Calculated properties

Q: What does r2SCAN meta-GGA give for a Ga atom (bonded to 5 O; 3.71 Å from the defect) at an O vacancy holding one H (charge -1; as H on metal; the missing O was bonded to 3 In and 1 Zn; nearest metals Zn at 1.6 Å, In at 2.0 Å, In at 2.3 Å, In at 2.5 Å and Ga at 3.6 Å) in glassy InGaZnO₄ (remark: not checked against measurements; a learned potential made the glass; metals trap two of the electrons, and in HSE06 such forms are almost never as stable as charge +1; without the cell's charged background, about 0.2 eV higher per unit of positive charge; with the core hole its sign may differ)?
A: The initial-state Ga 1s binding-energy shift (relative to its element's mean in the defect-free film) is -0.05 eV and the initial-state Ga 1s binding-energy shift (relative to the same atom without the defect) is -0.07 eV.